First-principles data

Within HSEsol, Hf3Zr2CN4 [R3m] is found to have a density of states within about 0.4 eV of the Fermi level of 0.240 states/eV per atom.
Within r2SCAN+SOC, Ga_Zn in Ni4Cu3Zn [I4/mmm] (1 of 4 replaced) is found to have a density of states within about 0.4 eV of the Fermi level of 1.065 states/eV per atom.
V_Te^0 (6-fold site) in TaTe5 [Cmcm] (36-atom simulation cell) was studied in optB88-vdW, where its density of states within about 0.4 eV of the Fermi level equals 0.442 states/eV per atom.
Within hybrid DFT (HSE06), Hf5Si4 [P-31m] is found to have a density of states within about 0.4 eV of the Fermi level of 0.344 states/eV per atom.
Zn substituting for Au in Pd3Au2In2 [R-3m] (1 in 8) was studied in DFT (PBEsol), where its density of states within about 0.4 eV of the Fermi level equals 0.347 states/eV per atom.
Within DFT (LDA), ZrCoSi [P21/m] is found to have a density of states within about 0.4 eV of the Fermi level of 0.714 states/eV per atom.
Within DFT (r2SCAN), a neutral Pd-on-Si antisite (6-fold site) in Pd2AuSi4 [R-3m] (28-atom cell) is found to have a density of states within about 0.4 eV of the Fermi level of 0.329 states/eV per atom.
Within DFT (r2SCAN), a neutral Zr-on-Si antisite in Zr3MnAl3Si2 [P-62m] (27-atom cell) is found to have a density of states within about 0.4 eV of the Fermi level of 0.527 states/eV per atom.
Within DFT (PBEsol), ScZnVO4 [Imma] is found to have a density of states within about 0.4 eV of the Fermi level of 0.346 states/eV per atom, a spin polarisation near the Fermi level of 92.89 % and a largest spin moment on one atom of 1.526 μB.
Within GFN1-xTB (tight binding), P_Si (site 2 of 6) in GeSi3C3Sn [P3m1] (doped with 5.56% phosphorus) is found to have a density of states within about 0.4 eV of the Fermi level of 0.121 states/eV per atom.
Within r2SCAN-L, Nb2RhAl3 [P63/mmc] is found to have a density of states within about 0.4 eV of the Fermi level of 0.608 states/eV per atom.
Within optPBE-vdW, W substituting for Au in L10 AuCu [P4/mmm] (1 in 16) is found to have a density of states within about 0.4 eV of the Fermi level of 0.371 states/eV per atom.
C substituting for N in La6Sn2NO [Fm-3m] (1 in 4) was studied in WC, where its density of states within about 0.4 eV of the Fermi level equals 0.714 states/eV per atom.
Co5Pt3Pd2 [P4/mmm] was studied in rMGGAC, where its density of states within about 0.4 eV of the Fermi level equals 0.845 states/eV per atom, its spin polarisation near the Fermi level equals -65.87 % and its largest spin moment on one atom equals 2.227 μB.
Within DFT (r2SCAN), N_i^0 in Zr3TiN4 [Cmmm] (32-atom simulation cell) is found to have a density of states within about 0.4 eV of the Fermi level of 0.331 states/eV per atom.
Within hybrid DFT (HSE06), Ba4AuGa [P4/mmm] is found to have a density of states within about 0.4 eV of the Fermi level of 0.857 states/eV per atom.
PtPd2Ni5Si4 [Pm] was studied in vdW-DF-cx, where its density of states within about 0.4 eV of the Fermi level equals 0.270 states/eV per atom.
Within hybrid DFT (HSE06), perovskite LaNiO3 [R-3c] is found to have a density of states within about 0.4 eV of the Fermi level of 0.210 states/eV per atom.
Within hybrid DFT (HSE06), Sc2NiIn8 [P4/mmm] is found to have a density of states within about 0.4 eV of the Fermi level of 0.325 states/eV per atom.
LuNiGa2 [Cmcm] was studied in HISS, where its density of states within about 0.4 eV of the Fermi level equals 0.287 states/eV per atom.
Lu_Y in YPtSi [Pnma] (1 of 8 replaced) was studied in MVS, where its density of states within about 0.4 eV of the Fermi level equals 0.365 states/eV per atom.
MgCdCu3Ga [P63mc] was studied in optB86b-vdW, where its density of states within about 0.4 eV of the Fermi level equals 0.202 states/eV per atom.
Within DFT (r2SCAN), V_Hg^0 in CaHg2 [P6/mmm] (36-atom simulation cell) is found to have a density of states within about 0.4 eV of the Fermi level of 0.495 states/eV per atom.
Within rMS-RPBEl, Ga_Ti in TiSi2 (titanium disilicide) [P3212] (1 of 9 replaced) is found to have a density of states within about 0.4 eV of the Fermi level of 0.378 states/eV per atom.